PBEsol run on rhombohedral MoPd₃Se₈ [R3̄] finished: calculated band gap = 0.00 eV